Computed values

When AlAu2Y (space group Fm-3m, no. 225) is calculated with r²SCAN, the enthalpy of formation is -0.76 eV/atom.

When CaMg (space group Pm-3m, no. 221) is calculated with LDA (remark: doubtful), the average band velocity magnitude at EF is 5.104 10⁵ m/s and the Poisson's ratio (Voigt–Reuss–Hill average) is 0.270.

We ran AM05 on CsK2I3 (space group P-3m1) and found that its hole eff. mass (directional harmonic avg.) is 1.333 m_e, its Hill-averaged shear modulus GH is 4.84 GPa, its aggregate Young's modulus Y (VRH) is 12.33 GPa, its c11 is 14.86 GPa and its c12 is 5.19 GPa.

When SnZn3Si2O8 (space group C2/m, no. 12) is calculated with SCAN, the calculated VBM–CBM gap is 2.44 eV.